amorphous oxide with a metal composition of In:Ga:Zn = 1:2:1, Ga atom (neighbours O at 1.94, 1.94, 2.00 and 2.09 Å; nearest metal Zn at 2.90 Å; 1.97 Å from the defect) with the most spin in its sphere at an O vacancy with two H 2.4 and 2.7 Å away (charge +1; as H2; the missing O was bonded to 1 In, 1 Ga and 1 Zn; the metals nearest to the vacant site are Ga at 2.0 Å, Zn at 2.0 Å, In at 2.9 Å, Ga at 3.1 Å and Ga at 3.2 Å) / HSE06 on r2SCAN geometries (remark: not checked against measurements; a learned potential made the glass; this method's Ga and In couplings were 30 to 70% too small in two measured radicals; the isotropic part lacks core polarization; this form is never the stable one in HSE06) / ⁶⁹Ga isotropic HFC constant 2105 MHz / ⁶⁹Ga principal hyperfine coupling (smallest in magnitude) 2033 MHz / principal ⁶⁹Ga hyperfine coupling constant of intermediate magnitude 2034 MHz / principal value of A(⁶⁹Ga) with the largest magnitude 2247 MHz